First-principles data

Within r²SCAN+rVV10, trigonal Ag2HgSnTe4 (space group P3m1, No. 156) is found to have a B_0 of 50 GPa. Within r2SCAN, rhombohedral Ir9ThY2 (space group R-3m, No. 166) is found to have a B_0 of 232 GPa. orthorhombic NiTaTe2 (space group Pmna, No. 53) was studied in r2SCAN, where its B_0 equals 33 GPa. orthorhombic N4OSiThY2 (space group Cmc21, No. 36) was studied in r2SCAN, where its B_0 equals 93 GPa. tetragonal Lu2Mg7Sn (space group P4/mmm, No. 123) was studied in r2SCAN, where its B_0 equals 43 GPa. monoclinic silver trifluoride (space group C2/c, No. 15) was studied in r2SCAN, where its B_0 equals 24 GPa. tetragonal O2Sc2Te (space group I4/mmm, No. 139) was studied in r²SCAN+rVV10, where its B_0 equals 101 GPa. Within r2SCAN, HfPtSi (space group Pnma) is found to have a B_0 of 206 GPa. Within r2SCAN, tetragonal AlMn2Ni5 (space group P4/mmm, No. 123) is found to have a B_0 of 175 GPa. Within r2SCAN, tetragonal N4SiSnSr2 (space group I-4, No. 82) is found to have a B_0 of 113 GPa. Within r2SCAN, triclinic C4Hf9N6 (space group P-1, No. 2) is found to have a B_0 of 241 GPa. Within r²SCAN+U+rVV10, triclinic CaF20Mo3 (space group P-1, No. 2) is found to have a B_0 of 13 GPa. AgNpO4 (space group P21/c) was studied in r2SCAN, where its B_0 equals 70 GPa. Within r2SCAN, cubic IrPt7Si4 (space group P-43m, No. 215) is found to have a B_0 of 238 GPa. CuMgTeSe3O10 (space group P1) was studied in r²SCAN+rVV10, where its B_0 equals 35 GPa. Within r²SCAN+U, phenakite-type lithium molybdate is found to have a B_0 of 47 GPa. tetragonal CoO4Ta (space group I41md, No. 109) was studied in r2SCAN, where its B_0 equals 247 GPa. Within r2SCAN, orthorhombic Co5Ni3 (space group Cmmm, No. 65) is found to have a B_0 of 219 GPa. triclinic CaCoO8P2Sr (space group P-1, No. 2) was studied in r²SCAN+U, where its B_0 equals 84 GPa. rhombohedral Ga2GeMgO6 (space group R3, No. 146) was studied in r2SCAN, where its B_0 equals 216 GPa. rhombohedral AsLi2O6Sb (space group R3, No. 146) was studied in r²SCAN+rVV10, where its B_0 equals 98 GPa. tetragonal As4CdSi2Zn (space group I-4, No. 82) was studied in r2SCAN, where its B_0 equals 72 GPa. triclinic Cr4LiN5 (space group P-1, No. 2) was studied in r2SCAN, where its B_0 equals 227 GPa. Within r2SCAN, orthorhombic NiSn3 (space group Cmce, No. 64) is found to have a B_0 of 70 GPa.